HISS gives CaNi2Cu4 (I4/mmm) an electronic density of states near the Fermi level (within about 0.2 eV) of 0.283 states/eV per atom.
HSE gives the (110) surface plane of RuNi3Al4 (P4/mmm) (4.2 Å thick layer) an electronic density of states near the Fermi level (within about 0.2 eV) of 0.466 states/eV per atom.
r²SCAN predicts that the (100) surface plane of Mg6CuZn (I4/mmm) (11.0 Å thick layer) (remark: doubtful) has an electronic density of states near the Fermi level (within about 0.2 eV) of 0.414 states/eV per atom.
BEEF-vdW predicts that the (10-10) surface of La2Zn6Ge3 (P-62m) (19.7 Å film) has an electronic density of states near the Fermi level (within about 0.2 eV) of 0.281 states/eV per atom.
rev-vdW-DF2 predicts that MgRu2Al3 (P4/mmm) has an electronic density of states near the Fermi level (within about 0.2 eV) of 0.218 states/eV per atom.
r2SCAN+SOC predicts that the (001) surface of NbPt2Pd6 (C2/m) (11.8 Å film) has an electronic density of states near the Fermi level (within about 0.2 eV) of 0.897 states/eV per atom.
HSE predicts that the (101) surface plane of MoSi2-type Au2Al (6.2 Å thick layer) has an electronic density of states near the Fermi level (within about 0.2 eV) of 0.288 states/eV per atom.
r2SCAN+D3(BJ) gives the (001) surface of TiVGe (I4/mmm) (6.9 Å film) an electronic density of states near the Fermi level (within about 0.2 eV) of 0.784 states/eV per atom.
HSE predicts that the (100) surface plane of HfMn4As2 (P42/mnm) (3.5 Å thick layer) has an electronic density of states near the Fermi level (within about 0.2 eV) of 0.414 states/eV per atom, an electron spin polarization in an energy window around EF of -19.62 % and a largest local spin magnetic moment μ_spin of 4.155 μB.
v2-sregTM predicts that the (110) surface of Mg3RhCu2 (P4/mmm) (6.6 Å film) (remark: doubtful) has an electronic density of states near the Fermi level (within about 0.2 eV) of 0.337 states/eV per atom.
optB86b-vdW gives the (10-10) surface of LaPtPdIn (P63mc) (12.0 Å film) an electronic density of states near the Fermi level (within about 0.2 eV) of 0.598 states/eV per atom.
r²SCAN predicts that Rh5Sn (Cmmm) has an electronic density of states near the Fermi level (within about 0.2 eV) of 1.142 states/eV per atom.
GGA-PBEsol gives the (110) surface plane of MgRhNiIn (F-43m) (4.4 Å thick layer) an electronic density of states near the Fermi level (within about 0.2 eV) of 0.620 states/eV per atom.
r2SCAN+D3(BJ)-ATM predicts that the (110) surface plane of Ba4PtAg2 (C2/m) (13.5 Å thick layer) has an electronic density of states near the Fermi level (within about 0.2 eV) of 0.621 states/eV per atom.
r²SCAN gives the (100) surface plane of FePdNi (I4mm) (3.9 Å thick layer) an electronic density of states near the Fermi level (within about 0.2 eV) of 0.729 states/eV per atom, an electron spin polarization in an energy window around EF of -63.96 % and a largest local spin magnetic moment μ_spin of 3.247 μB.
GGA-PBEsol gives a (001) film of Ba4InO (about 9 Å thick (on the ordered crystal's own axes), with Sr for the outermost Ba) an electronic density of states near the Fermi level (within about 0.2 eV) of 1.008 states/eV per atom.
r2SCAN+SOC predicts that Mg2Y3Sc (P4/mmm) has an electronic density of states near the Fermi level (within about 0.2 eV) of 1.325 states/eV per atom.
OFR2 predicts that the (110) surface plane of MgZrZn2 (P4/mmm) (10.9 Å thick layer) has an electronic density of states near the Fermi level (within about 0.2 eV) of 0.701 states/eV per atom.
HSE predicts that the (10-11) surface of HfTi6Sn4 (R-3m) (4.8 Å film) has an electronic density of states near the Fermi level (within about 0.2 eV) of 0.363 states/eV per atom.
GGA-PBEsol gives the (010) surface of Sc6As2S (C2/m) (7.4 Å film) an electronic density of states near the Fermi level (within about 0.2 eV) of 1.228 states/eV per atom.
HSE12s predicts that the (100) surface plane of TiNi2Cu (Pmmn) (4.2 Å thick layer) has an electronic density of states near the Fermi level (within about 0.2 eV) of 0.374 states/eV per atom.
GGA-PBEsol gives the (100) surface plane of ZrAu3 (Pmmn) (12.0 Å thick layer) an electronic density of states near the Fermi level (within about 0.2 eV) of 0.594 states/eV per atom.
HSE predicts that La3Pt2Cu4 (C2/m) has an electronic density of states near the Fermi level (within about 0.2 eV) of 0.465 states/eV per atom.
HSE gives the (010) surface of Ti4W (P21/m) (9.1 Å film) an electronic density of states near the Fermi level (within about 0.2 eV) of 0.865 states/eV per atom.